Computed values

compound; space group; system; functional; result
BiPd6Fe; P4/mmm, No. 123; -; r2SCAN; calculated E_g^SOC 0.00 eV
Zr3La2Si4; P21/c, No. 14; -; r2SCAN; elastic constant C46 -0.7 GPa
CoFeMn6; P4/mmm, No. 123; -; r2SCAN; "CIE 1976 lightness 80; colour parameter a* -1; b* value 1; C* value in CIELAB color space 2"
Al2Ni9Ti; P4/mmm, No. 123; -; r2SCAN; ΔE_f -0.44 eV/atom
FePaH6; R-3m, No. 166; -; r2SCAN; "mean Bader effective charge Q_B of Pa 2.24 e; mean Bader effective charge Q_B of Fe 0.35 e; mean Bader effective charge Q_B of H -0.43 e"
Al2Au3Ba; Cmcm, No. 63; -; r2SCAN; N(E_F) 0.46 per eV per atom
CuRu5Sc6; Immm, No. 71; -; r2SCAN; "Fermi-level DOS projected onto Sc 3d orbitals (per eV per Sc atom) 0.47; Fermi-level DOS projected onto Ru 4d orbitals (per eV per Ru atom) 0.37; Fermi-level DOS projected onto Cu 3d orbitals (per eV per Cu atom) 0.073"
InSr4S5; I4, No. 79; -; r²SCAN+rVV10; "real permittivity ε′ at 633 nm 6.6; ε″(633 nm) 0.44"
GaRhZr6; R-3, No. 148; -; r2SCAN; N(E_F) 1.10 per eV per atom
Al12Cu5Ca2; R-3m, No. 166; -; r2SCAN; "spectral extent of optical hyperbolicity 0.00 eV; average interband ε₂ between 800 and 2500 nm 65"
ZnY3S; Pnma, No. 62; -; r²SCAN+rVV10; "first-neighbor distance r(Y–S) 2.70 Å; first-neighbor distance r(Y–Zn) 3.01 Å"
NH4Li(NH3)4PNH2S3·NH3; P-1; -; r²SCAN+rVV10; "EFG V_zz (Li) -0.049 ×10²¹ V/m²; Li-site field-gradient asymmetry parameter 0.83; Li quadrupolar coupling constant C_Q (absolute value) 0.047 MHz; Li NQR frequency ν_NQR (highest line) 0.026 MHz; EFG V_zz (P) -1.46 ×10²¹ V/m²; P-site field-gradient asymmetry parameter 0.86"
GaTiZr; P63/mmc, No. 194; -; r2SCAN; "small-sphere absorption in water over the 400–700 nm range 14 μm²/μm³; small-sphere absorption in water over the 700–1350 nm range 4.7 μm²/μm³"
La5Al2Ge2; Cmce; -; r2SCAN; "real permittivity ε′ at 633 nm 2.0; ε″(633 nm) 17"
Sr4NTe2; I4/mmm, No. 139; -; r²SCAN+rVV10; ΔE_f -1.39 eV/atom
SnAgCa2; P4/mmm, No. 123; tin-119 Mössbauer spectra; r2SCAN; "Sn isomer shift δ (vs. CaSnO3 or SnO2) 2.08 mm/s; Sn quadrupole splitting -1.33 mm/s; EFG V_zz (Sn) 16.0 ×10²¹ V/m²; Sn-site field-gradient asymmetry parameter 0.00"
Ba6Bi2SbAs; P21/c; -; r²SCAN+rVV10; "mean Bader effective charge Q_B of Ba 1.27 e; mean Bader effective charge Q_B of Bi -1.88 e; mean Bader effective charge Q_B of Sb -1.90 e; mean Bader effective charge Q_B of As -1.93 e"
Cu4BaGe2; Cmmm, No. 65; -; r2SCAN; "free-carrier plasma frequency 5.30 eV; square root of the mean-square Fermi velocity 7.07 ×10⁵ m/s; ρλ 13.0 ×10⁻¹⁶ Ω m²; lowest Drude plasma frequency 4.79 eV; maximum Drude plasma frequency 5.67 eV; resistivity scaling figure of merit ρλ for the best axis 11.1 ×10⁻¹⁶ Ω m²"
Be4TeO7; F-43m, No. 216; -; r2SCAN; "elastic constant C11 319 GPa; elastic constant C12 142 GPa; elastic constant C44 152 GPa"
ThI2Cl2; C2/m; -; r²SCAN+rVV10; ΔE_f -1.97 eV/atom
RhInCl6; C2, No. 5; -; r²SCAN+rVV10; "mean Bader effective charge Q_B of In 1.71 e; mean Bader effective charge Q_B of Rh 1.02 e; mean Bader effective charge Q_B of Cl -0.46 e"
PuCdTl2Se4; P2/m, No. 10; -; r²SCAN+rVV10; electron effective mass m* 5.20 m0
La6ZnAl5; Cmmm; -; r2SCAN; mass per unit volume 5.18 g/cm3
SnCrO4; P21/c, No. 14; -; r²SCAN+U; "effective DOS N_v (T = 300 K) 1.4e+20 cm^-3; valence-band separation E_v1 − E_v2 within the VBM spin channel 0.00 eV; energy distance to the opposite-spin VBM 0.45 eV"